r2SCAN molecular dynamics gives the recoil ejection of TiO from the surface of clean TiN(100) after substituting O for N at 2.8 nm⁻² (kick along the outward normal to the group TiO as a whole with ligands that it shared with its neighbours, which has 3 Ti-N, 1 Ti-O and 4 O-Ti bonds to the surface and whose Ti lies 0.22 Å below the highest atom, 0.71 nm² cell at 0 K, one trajectory after a recoil of 11.07 eV) a rise of the TiO (at 9.24 fs) of 0.52 Å, a rise of the TiO (at 19.42 fs) of 1.05 Å, a rise of the TiO (at 30.68 fs) of 1.56 Å, a rise of the TiO (at 43.76 fs) of 2.05 Å, a rise of the TiO (at 59.07 fs) of 2.52 Å and a rise of the TiO (at 78.57 fs) of 3.03 Å.